First-principles data

Calculations on the (110) surface plane of FeCo2Pt5Ni2 (P2/m, #10) (4.6 Å film) with PBEsol+DMFT yield a maximum long-time d-shell magnetic moment in the paramagnetic phase of 2.904 μ_B and a maximum instantaneous local moment of a d shell of 3.041 μ_B.

Calculations on Sb on the Te site (Sb_Te) in Cu2Al2S3Te (C2, #5) (1 in 4) with r²SCAN yield a substitution energy of 1.5 eV.

Calculations on the (010) surface plane of Y6C2PS3 (C2/m, #12) (5.6 Å film) with HSE12 yield a calculated bandgap energy of 0.0 eV.

With MACE-MPA-0 (machine-learned potential), we obtain for CoTiRhSe4 (Cm, #8) a frequency of the lowest Γ-point optical mode (negative values denote imaginary frequencies) of 64.75 cm-1.

With LDA, we obtain for Re on the Ta site (Re_Ta) in Ta2GaC MAX phase (1 in 16) (remark: doubtful: it includes the strain energy of another functional's geometry) a substitution energy of 1.7 eV.

Calculations on the (110) surface plane of HfMoSi4 (P4/mmm, #123) (4.5 Å film) with LDA yield an electron work function of 4.6 eV.

With HSE06, we obtain for the (100) surface plane of CoNiInSb (P2_1, #4) (4.9 Å film) an electron work function of 4.5 eV.

With HSE06, we obtain for K2LiAg3V2O8 (P-4) an E_form of -1.8 eV per atom.